First-principles data

Within rev-vdW-DF2//r2SCAN+rVV10, the removal of one surface atom as Ni(g) on NiAl(110) slab, initially bare, with O surface coverage of 1.1 atoms per square nanometre (A = 0.92 nm² per surface cell) (remark: not checked against measurements; an upper bound) is found to have a removal energy at the easiest site found, with any ligands taken from the surface of 5.40 eV. NH adsorbed on Ru/Si-terminated CsCl-type RuSi(110) (lateral cell area: 0.97 nm²) was studied in optB88-vdW//rev-vdW-DF2 (remark: not checked against measurements; the surface itself rearranges), where its E_f per adsorbate at 10.3 nm⁻² (average, referenced to NH₃(g) and H₂(g)) equals -0.16 eV, its E_f per adsorbate at 12.3 nm⁻² (average, referenced to NH₃(g) and H₂(g)) equals -0.08 eV, its E_f per adsorbate at 14.4 nm⁻² (average, referenced to NH₃(g) and H₂(g)) equals 0.10 eV and its E_f per adsorbate at 16.5 nm⁻² (average, referenced to NH₃(g) and H₂(g)) equals 0.25 eV.